Compound & Space group & Method & Remark & Result \\
\hline
pyrite-type rhodium diselenide & Pa$\bar{3}$ & BEEF-vdW & - & spin moment of Rh 0.00 μB \\
B2 HoRh & - & r2SCANh & 4f moments left out & spin moment of Rh 0.00 μB \\
CsCl-type YRh & - & vdW-DF3-opt2 & - & spin moment of Rh 0.00 μB \\
Rh$_2$Si & Pnma & r2SCAN-L & - & spin moment of Rh 0.00 μB \\
L21 Rh$_2$MnGe & - & r2SCAN+rVV10 & - & spin moment of Rh 0.55 μB; spin moment of Mn 3.85 μB \\
Rh2FeSn & I4/mmm & DFT-PBEsol & - & spin moment of Rh 0.37 μB; spin moment of Fe 3.08 μB \\